Simulation summary

compound & symmetry & system & theory & result & experiment \\
\hline
monoclinic ScAl$_{3}$N$_{4}$ & Pm, no. 6 & - & r2SCAN meta-GGA & theoretical density 3.34 g/cm^3; energy relative to competing phases 140 meV per atom; cohesive energy of the solid 5.87 eV atom⁻¹ & - \\
orthorhombic RbKO$_{2}$ & Imm2, no. 44 & - & r2SCAN meta-GGA & theoretical density 3.15 g/cm^3; energy relative to competing phases 10 meV per atom; cohesive energy of the solid 2.96 eV atom⁻¹ & - \\
tetragonal Zr$_{4}$RuRh & I422, no. 97 & - & r2SCAN meta-GGA & theoretical density 7.81 g/cm^3; energy relative to competing phases 47 meV per atom; cohesive energy of the solid 6.24 eV atom⁻¹; electronic DOS g(E$_{F}$) 0.89 per eV per atom & - \\
orthorhombic Ta$_{5}$PtB$_{3}$ & Cmcm, no. 63 & - & DFT (PBE) & theoretical density 15.58 g/cm^3; energy relative to competing phases 33 meV per atom; cohesive energy of the solid 7.90 eV atom⁻¹; electronic DOS g(E$_{F}$) 0.32 per eV per atom & - \\
hexagonal NaNbO$_{2}$ & P6$_{3}$/mmc, no. 194 & - & DFT (PBEsol) & theoretical density 5.62 g/cm^3 & - \\
tetragonal SrMn$_{2}$O$_{4}$ & I4$_{1}$/a, no. 88 & - & r2SCAN meta-GGA & theoretical density 4.98 g/cm^3; energy relative to competing phases 20 meV per atom; cohesive energy of the solid 5.23 eV atom⁻¹ & - \\
hexagonal EuIr$_{5}$ & P6/mmm, no. 191 & - & r2SCAN meta-GGA & theoretical density 17.65 g/cm^3; energy relative to competing phases 131 meV per atom; cohesive energy of the solid 6.46 eV atom⁻¹; electronic DOS g(E$_{F}$) 1.34 per eV per atom & - \\
calcium fluorosilicate (CaSiF6) & P312 & - & r2SCAN meta-GGA & theoretical density 2.99 g/cm^3; energy relative to competing phases 9 meV per atom; cohesive energy of the solid 5.26 eV atom⁻¹ & CaSiF6 (tetragonal): density 2.662 g/cm³ \\
hexagonal Pd$_{2}$As & P$\bar{6}$2m, no. 189 & treated as non-magnetic & r2SCAN+rVV10 & theoretical density 10.33 g/cm^3; cohesive energy of the solid 4.36 eV atom⁻¹; electronic DOS g(E$_{F}$) 0.543 per eV per atom & Pd2As (β, Fe2P type (C22), P-62m): density 10.44 g/cm³ (X-ray density) \\
monoclinic BiReO$_{5}$ & P2$_{1}$, no. 4 & - & r2SCAN+rVV10 & theoretical density 7.11 g/cm^3; energy relative to competing phases 6 meV per atom; cohesive energy of the solid 5.14 eV atom⁻¹ & - \\
tetragonal CoCl$_{2}$ & I4$_{1}$/amd, no. 141 & - & r2SCAN+rVV10 & theoretical density 3.52 g/cm^3; energy relative to competing phases 11 meV per atom; cohesive energy of the solid 3.60 eV atom⁻¹ & CoCl2 (R-3m): cohesive energy 3.47 eV per atom; CoCl2 (hexagonal, R-3m): density 3.356 g/cm³ (298 K) \\
cubic NbRe$_{2}$Al & Fm$\bar{3}$m, no. 225 & - & r2SCAN meta-GGA & theoretical density 13.41 g/cm^3; cohesive energy of the solid 6.50 eV atom⁻¹; electronic DOS g(E$_{F}$) 0.73 per eV per atom & - \\
orthorhombic Ba$_{2}$CrF$_{6}$ & Pmmm, no. 47 & - & r2SCAN+U & theoretical density 3.72 g/cm^3 & - \\
cristobalite-type BPO$_{4}$ & - & - & r2SCAN meta-GGA & theoretical density 2.79 g/cm^3; energy relative to competing phases -180 meV per atom; cohesive energy of the solid 5.94 eV atom⁻¹ & density 2.802 g/cm³ (high-cristobalite type, X-ray density) \\
rhombohedral Ac$_{3}$SnS$_{3}$ & R32, no. 155 & - & r2SCAN+rVV10 & theoretical density 6.89 g/cm^3; energy relative to competing phases 54 meV per atom; cohesive energy of the solid 5.48 eV atom⁻¹ & - \\
aragonite CaCO$_{3}$ & - & - & DFT (PBE) & theoretical density 2.85 g/cm^3; energy relative to competing phases 23 meV per atom; cohesive energy of the solid 6.08 eV atom⁻¹ & density 2930 kg/m³ (orthorhombic, 298 K); CaCO3 (R-3c): cohesive energy 2849.3 kJ/mol, or 5.9062 eV per atom (298 K, standard enthalpy of atomisation) \\